First-principles data

Within GGA-PBEsol, Pu2Ir (P-62m, No. 189) is found to have a volume of 22.2 Å³/atom. Within r²SCAN, CeCu2Si2 (I4/mmm, No. 139) (remark: doubtful: the cells may be in different spin or electronic states, so their differences needn't come from the stated change) is found to have a formation energy of -0.59 eV/atom.